First-principles data

bare 4H-SiC(11-20), recoil ejection of C from the surface, PKA: outermost C with 3 C–Si bonds to the surface, E$_{PKA}$ = 10.97 eV, direction: outward normal, cell: 1.07 nm², temperature: 0 K, one trajectory / r2SCAN molecular dynamics / greatest force pulling the C back: 5.55 eV/Å / rise of the C at the greatest force: 1.25 Å / angle of its flight from the normal (as the C comes clear): 51 degrees / kinetic energy of its lateral motion (as the C comes clear): 0.57 eV / kinetic energy of the slab (as the C comes clear): 1.10 eV / largest displacement in the slab (as the C comes clear): 0.45 Å